DFT results

Si-terminated IrSi(011) with one Si atom in the surface plane replaced by Ag, axes b < a < c by RPBE on rescaled rev-vdW-DF2 geometries (remark: the same calculation in rev-vdW-DF2 missed its lab check on pure metals) → substitution energy (Ag taken from solid Ag, Si returned to solid Si) 1.75 eV
α-cristobalite SiO2(101) with 4.9 single silanols per nm², ordered monolayer of the silanetriol C12H28O3Si (O-H* + R-Si(OH)3 → O-Si(OH)2R* + H2O, R = dodecyl), 4.9 molecules per nm², 2 per cell by r2SCAN+rVV10 on rev-vdW-DF2 geometries (remark: not checked against measurements; the silanes aren't cross-linked) → reaction energy per molecule (from the uncoated surface and the gas, negative if favourable) -1.64 eV
gas-phase dissociation GaMe2(NHMe)⁺ → GaMe2⁺ + NHMe by ωB97M-V//ωB97X-D3(BJ) (remark: not checked against measurements) → dissociation energy at 0 K 1.67 eV
zinc telluride, Ru interstitial (Ru_i) by DD-RSH-CAM (remark: a lower state may be missing; this method missed its lab check on levels) → zero phonon line (electron capture at charge +1) 1.69 eV, relaxation energy (electron capture at charge +1) 0.23 eV, mean phonon energy (electron capture at charge +1) 20 meV, lower bound on the Huang Rhys factor (electron capture at charge +1) 11.2, classical barrier to nonradiative capture (electron capture at charge +1) 2.33 eV, emission peak if radiative (electron capture at charge +1) 1.46 eV
180° ferroelectric domain wall lying in the (10-10) plane of wurtzite AgI, the zigzag inversion boundary IDB* by RPA@r2SCAN on r2SCAN+rVV10 geometries (remark: not checked against measurements; sensitive to the k-mesh; a lower form on the path isn't counted; in a short cell, with convergence untested) → wall energy 31 mJ/m²
NH2/NH-terminated amorphous Si3N4 (4.3 NH2/nm², 4.3 NH/nm²), reaction [C2F3O2]* + HfCp(NMe2)3 → NMe2* + [C2F3O2]Hf(C5H5)(NMe2)2 (HfCp(NMe2)3 = (cyclopentadienyl)tris(dimethylamido)hafnium) at a full inhibitor layer of CF3COOH (bound by CF3COOH + NH2* → C2O2F3* + NH3; 3.4 per nm²), less one molecule per cell,, 1.16 nm² cell by rev-vdW-DF2//r2SCAN+rVV10 (remark: not checked against measurements; its edge-sharing tetrahedra may be unusually reactive; one patch of a glass that a learned potential made; the slab has a lower form) → reaction energy (from the separated reactants to the adsorbed products) -1.28 eV, reaction energy (from the separated reactants to the separated products) -0.65 eV
a-Al2O3 (7.2 OH/nm²), surface O atom (bonded to 3 Al; accepting an H bond from O; 2.9 Å below the adsorbate-free surface's top heavy atom) beside intact adsorbed SiH2I2, coverage 0.90 per nm² by HSE06 ΔSCF on r2SCAN+rVV10 geometries (remark: its lab check passed, but had no case like this; one small patch, and a learned potential made the glass; the surface is metastable, as it has a lower form; partly dissociated, with a bond stretched by over 18%; a bond of the surface opens) → core-level O 1s binding energy (from the vacuum level of the adsorbate-free surface, calibrated to one measured line) 536.04 eV, core-level O 1s binding-energy shift (relative to the substrate's own line) 0.05 eV
cobalt disilicide in Fm-3m, freestanding 3.07-nm-thick (111)-oriented thin film, 30 atomic layers, both faces Si-terminated and cut 0.77 Å above the next Co layer, with 8.2 H atoms/nm² adsorbed in an ordered layer on the top face, 300 K, current along [10-1] by PBEsol on rescaled r2SCAN geometries (remark: not checked against measurements) → ballistic conductance per width 27.8 G₀/nm, ballistic conductance per cross-sectional area 0.701 ×10¹⁵ S/m², ratio to the bulk's ballistic conductance per area 0.873, ratio to the bulk's conductivity (at the same constant relaxation time) 0.715, ratio to the clean film's ballistic conductance (along the same crystal direction) 0.927
N vacancy near the interface of Si3N4 on the polar faces of Al0.25Ga0.75N, 2.3 Å into the amorphous Si3N4 from interface 2, the N face, (000-1), of Al0.25Ga0.75N against Si3N4, at a site bonded to 3 Si by hybrid DFT (HSE06) (remark: one site in one model; the defect moves or rebonds away from this site; this method missed its lab check) → isotropic Si-29 hyperfine coupling of the atom with the most spin (charge state -2) -1085.5 MHz
amorphous In-Ga-Zn oxide (In:Ga:Zn = 2:1:1), Ga atom (bonded to 4 O at 1.80 to 1.86 Å), defect-free, quenched sample 1 by DFT (r2SCAN) (remark: such values missed their lab check; a learned potential made the glass; the sign means little, as η is near 1) → quadrupole coupling C_Q of ⁷¹Ga -14.4 MHz, field-gradient asymmetry η 1
Ni at the Cu Σ3 (112)[1-10] symmetric tilt GB (fcc), substituting on the most compressed Cu site, one solute atom per 0.63 nm² by DFT (r2SCAN) (remark: this method missed its lab check) → segregation energy from a substitutional site in bulk Cu (negative if bound) 0.00 eV
a free-standing (100) film of 6 cation layers cut from polar orthorhombic (Pca21) ZrO2, polar axis c, with 1 × (O replaced by 2 F) on each face per 26 Å² cell by r2SCAN+rVV10 (remark: not checked against measurements) → surface energy (mean of both faces, relative to the crystal and free HF and H2O at 0 K) 0.07 J/m2, energy relative to the bulk monoclinic (P21/c) phase and free HF and H2O at 0 K 53.4 meV per cation, energy of the crystal that it was cut from relative to the bulk monoclinic (P21/c) phase 34.8 meV per cation, energy change from the bare film (per O replaced by 2 F, taking up HF and giving off H2O, negative if favorable) -2.725 eV, magnitude of the difference between its faces' vacuum levels 0.00 eV, change in ionisation energy from the bare film (from the bulk band edge, mean of both faces) 0.41 eV
scandium trialuminide in Pm-3m, Sc-site Fe at the (111) superlattice intrinsic stacking fault, with a shift of 1/3[-1-12] by DFT (r2SCAN) → Bader charge of Fe (on the site nearest the fault plane) -0.50 e, distance from Fe to its nearest atom (on the site nearest the fault plane) 2.667 Å, Bader charge of Fe (far from the fault) -0.32 e, distance from Fe to its nearest atom (far from the fault) 2.809 Å, relaxation volume (far from the fault) -9.1 Å³
cassiterite (tin dioxide), N–Ta complex (NO–TaSn), charge 0, atom: Sn with 1 N at 2.06 Å and 5 O at 2.06 to 2.09 Å, 2.1 Å from the defect by DFT (r2SCAN) → Bader charge of Sn (ground state) 2.52 e, change in the Bader charge of Sn (from the perfect crystal) -0.06 e
molybdenum in Im-3m, diffusion of interstitial Cl, under 1 bar each of HCl and H2, as if the solution stayed dilute and no compound formed by r2SCAN + harmonic transition-state theory (remark: not checked against measurements) → log10 of the permeability in atoms/(m s) (100 °C) -81.8, log10 of the permeability in atoms/(m s) (400 °C) -37.8, log10 of the permeability in atoms/(m s) (800 °C) -17.3
adsorbate-free Al(111), reaction MoO2Cl2 → MoO2Cl* + Cl* (dissociative adsorption), 1.10 nm² cell by r2SCAN+rVV10 (remark: this method missed its lab check on barriers; a lower path may exist; no saddle was found) → activation barrier (from the start of the path) 0.00 eV
low-density amorphous InGaZnO4 (5.53 g/cm³), Zn atom (bonded to 4 O; to 5 O without the defect; 2.64 Å from the defect) at an O vacancy (charge 0; the missing O was bonded to 1 In, 1 Ga and 2 Zn; nearest metals Ga at 1.6 Å, Zn at 1.8 Å, In at 2.2 Å, Zn at 2.6 Å and Ga at 3.5 Å) by DFT (r2SCAN) (remark: not checked against measurements; a learned potential made the glass; with the core hole its sign may differ) → initial-state Zn 1s binding-energy shift (relative to its element's mean in the defect-free film) 0.11 eV, initial-state Zn 1s binding-energy shift (relative to the same atom without the defect) 0.22 eV
gaseous Ge(O)H⁻, singlet, anion of: hydridooxogermanium by ωB97X-D3(BJ) → Hirshfeld charge on the Ge atom -0.17 e, Hirshfeld charge on the O atom -0.62 e, Hirshfeld charge on the H atom -0.21 e
amorphous In-Ga-Zn-O (In:Ga:Zn = 5:1:6), Zn atom (neighbours O at 1.93, 1.96, 2.02 and 2.07 Å; nearest metal In at 2.86 Å; 4.72 Å from the defect) at an O vacancy holding one H (charge 0; as H on metal; the missing O was bonded to 2 In and 2 Zn; nearest metals In at 1.8 Å, In at 2.0 Å, In at 2.5 Å, Zn at 2.5 Å and Zn at 2.8 Å) by HSE06 on r2SCAN geometries (remark: not checked against measurements; a learned potential made the glass; it may ionize in a larger cell; the isotropic part lacks core polarization; this form is never the stable one in HSE06) → isotropic ⁶⁷Zn hyperfine coupling 13.7 MHz, principal ⁶⁷Zn hyperfine value (smallest in size) 13.0 MHz, principal ⁶⁷Zn hyperfine value (middle in size) 13.2 MHz, principal ⁶⁷Zn hyperfine value (largest in size) 14.9 MHz
4H-SiC in P63mc, interstitial N, 4H polytype, charge +2, spin 1/2, about Cs symmetry, nucleus: C with 1 N at 1.27 Å and 2 Si at 1.90 Å, 1.27 Å from the atom with the most spin by r2SCAN on HSE06 geometries → net spin on the atom (in its Voronoi cell) 0.147 electrons
a single Rh adatom on diamond(111), with one H on each top C atom by r2SCAN+rVV10 (remark: it has partly or wholly broken a bond of the surface) → distance to the nearest H atom (at its lowest site) 1.55 Å, height above the clean surface's outermost atom (at its lowest site) 0.85 Å, Bader charge (at its lowest site) 0.23 e, magnitude of its Hirshfeld spin moment (at its lowest site) 0.90 μB
MeCHO adsorbed on bare Ru(0001), coverage 0.99 per nm², intact by r2SCAN+rVV10 (remark: at best metastable, as a reacted form is lower in r2SCAN+rVV10) → net Bader charge on the adsorbate -0.56 e, work function change on adsorption -0.51 eV
gaseous CuCp(SMe2), name: (cyclopentadienyl)(dimethyl sulfide)copper by ωB97X-D3(BJ) → zero-point energy 4.392 eV
β-gallium oxide in C2/m, Ga vacancy (VGa), on the Ga site with 4 O neighbours at a mean 1.84 Å, net spin 1 μB at charge -2 and 0 μB at charge -3, in a metastable form at charge -2 by hybrid DFT (HSE06) (remark: one charge is never the lowest (negative U)) → mass-weighted displacement ΔQ between the charge states (-2/-3) 2.74 amu^½ Å, largest displacement of an atom between the charge states (-2/-3) 0.23 Å
hydrogenated amorphous silicon nitride (a-SiN:H, 20 at.% H, Si44N62H26 supercell), reaction Si-H + H2S → Si-SH + H2 of one molecule with one Si-H bond, at one 1.47 Å bond picked as typical, with the attacked Si bonded to 1 H and 3 N, and the leaving H to 1 Si by r2SCAN+rVV10 (remark: not checked against measurements; the glass is a bond-switching model) → energy of the molecule beside the bond before it reacts (relative to the free gas and the empty glass) 0.33 eV
Si-site-doped SiGe (F-43m) with 8.7×10²⁰ Sb atoms per cm³ (3.7% of that sublattice), ordered alloy, periodic array of neutral dopants, at the undoped r2SCAN lattice, no spin-orbit coupling by HSE06 on r2SCAN geometries (remark: not checked against measurements) → number of free electrons per dopant 1, calculated band gap of the undoped host 1.100 eV
Si4O5N2 glass, reaction Si-N + HF → Si-F + H-N of one molecule with one Si-N bond, at one 1.62 Å bond picked for a low transition state, with the attacked Si bonded to 3 N and 1 O, and the leaving N to 2 Si at an angle of 142° to the bond by r2SCAN on r2SCAN+rVV10 geometries (remark: not checked against measurements; a learned potential made the glass) → energy of the molecule beside the bond before it reacts (relative to the free gas and the empty glass) -0.42 eV
clean Ge(001)-2×1, reaction PH3(g) → PH2* + H* (dissociative adsorption) at the two atoms of one dimer (bare Ge and bare Ge), 2.56 nm² cell by r2SCAN+rVV10 (remark: not checked against measurements) → adsorption energy before reaction (negative if bound) -1.04 eV, reaction energy (from the separated reactants to the product) -1.57 eV
free-standing HfO2 slab (parent phase: polar orthorhombic Pca21, orientation: (101), cation layers: 8), polar axis c, with 1 × (O added as a peroxide) on each face per 36 Å² cell by LDA on r2SCAN+rVV10 geometries (remark: not checked against measurements) → energy of the crystal that it was cut from relative to the bulk monoclinic (P21/c) phase 48.6 meV per cation
heavily doped Ge (Fd-3m) with P substituting for 1.85% of the host atoms (8.1×10²⁰ cm⁻³), periodic array of neutral dopants, at the undoped r2SCAN lattice, no spin-orbit coupling, conduction band edge taken at L by LAK on r2SCAN geometries (remark: not checked against measurements) → Fermi level above the conduction band edge (undoped host with as many electrons in rigid bands) 0.399 eV, density of states at the Fermi level (undoped host with as many electrons in rigid bands) 5.4e+21 per eV per cm³
silicon in Fd-3m, nickel interstitial at the 30° Shockley partial, Burgers vector 1/6⟨112⟩, line along ⟨110⟩, glide plane (111), core structure: glide set, with its core atoms paired along the line, one defect per 15.4 Å of line by HSE06 on r2SCAN geometries (remark: the same calculation in r2SCAN missed its lab check) → binding energy to the dislocation (positive if they attract, charge 0) 0.61 eV
gas-phase reaction CoH(PF3)4 → Co(PF3)4 + H by r2SCAN-D4//PBE0-D3(BJ) (remark: not checked against measurements) → reaction enthalpy at 298 K 301.0 kJ/mol